{"formula": "C₁₀H₈BrN₃O₂", "sg": "#11", "xc": "HSE06+D3(BJ)", "remark": "doubtful", "CBM effective mass [mₑ]": 8.05}
{"formula": "LuInOSe2", "sg": "P4/nmm", "xc": "r²SCAN+SOC", "remark": "doubtful", "CBM effective mass [mₑ]": 0.17}
{"formula": "magnesium cadmium hafnium nitride MgCd₃Hf₄N₈", "sg": "#5", "xc": "TM", "CBM effective mass [mₑ]": 0.47}
{"formula": "Al₂SSe₂", "sg": "#9", "case": "-0.5% axial strain in the [001] direction", "xc": "DFT (r2SCAN)", "CBM effective mass [mₑ]": 0.27}
{"formula": "lead zinc sulfide Pb₂Zn₅S₇", "sg": "#160", "xc": "HISS", "CBM effective mass [mₑ]": 1.04}
{"formula": "Zn2SiO4", "sg": "I4/mmm", "xc": "DFT (PBEsol)", "remark": "doubtful", "CBM effective mass [mₑ]": 0.30}
{"formula": "C₁₈H₁₂F₄", "sg": "#2", "case": "+2% strain along the [010] axis, no transverse cell relaxation", "xc": "non-SCC DFTB+LJ (tight binding)", "remark": "doubtful", "CBM effective mass [mₑ]": 5.06}
{"formula": "CH₄N₂O", "sg": "#18", "case": "pressurized to 0.5 GPa", "xc": "HSE06+D3(BJ)", "remark": "doubtful: it relaxed to a cell whose proportions differ from the given one's by over 8%", "CBM effective mass [mₑ]": 1.02}
{"formula": "ordered Rb₀.₅K₂.₅P", "sg": "#156", "xc": "hybrid DFT (HSE06)", "CBM effective mass [mₑ]": 0.17}
{"formula": "calcium silver bismuth selenide Ca₂AgBiSe₄", "sg": "#10", "xc": "DFT (PBEsol)", "remark": "doubtful", "CBM effective mass [mₑ]": 0.24}
{"formula": "BaSrCa2Sb2O", "sg": "I4mm", "xc": "SCAN", "CBM effective mass [mₑ]": 0.20}
{"formula": "high tridymite (silicon dioxide)", "case": "+1.2% [11̄00]/[0001] shear strain", "xc": "LMBJ", "CBM effective mass [mₑ]": 0.59, "experiment": "SiO2 (amorphous): electron mass 0.5 m_e (film, tunnelling effective mass, thermally grown thin oxide, Fowler-Nordheim tunnelling)"}
{"formula": "tellurium trioxide (TeO₃)", "sg": "#167", "case": "-2.4% strain along the [0001] axis, no transverse cell relaxation", "xc": "SG4", "CBM effective mass [mₑ]": 0.49}
{"formula": "RbBrCl₂", "sg": "#166", "case": "+2% equibiaxial strain in (0001), other strain components zero", "xc": "rMGGAC", "CBM effective mass [mₑ]": 1.44}
{"formula": "K₂Na₄I₅Cl", "sg": "#12", "case": "cell parameters taken from Na₄Ag₂I₅Cl", "xc": "DFT (PBEsol)", "CBM effective mass [mₑ]": 0.30}
{"formula": "intermetallic LiNbRhTl", "sg": "#216", "xc": "sX-LDA", "CBM effective mass [mₑ]": 2.02}